Q: What does DFT (r2SCAN) give for NbTa2Si2C5 (space group P3m1) (remark: without LO-TO splitting)?
A: The highest zone-center phonon frequency is 781 cm-1.

Q: What does HSE12s give for AuWZr2 (space group Fm-3m) (remark: without LO-TO splitting)?
A: The highest zone-center phonon frequency is 203 cm-1.

Q: What does DFT (r2SCAN) give for Pb7SSe5Te (space group R3m) (remark: without LO-TO splitting)?
A: The highest zone-center phonon frequency is 205 cm-1.

Task: estimate the PBE0 result for Zn2KBO3Cl2 (space group R32) (biaxial ε∥ = +0.75%, (0001) plane) (remark: without LO-TO splitting).
Answer: highest zone-center phonon frequency 1272 cm-1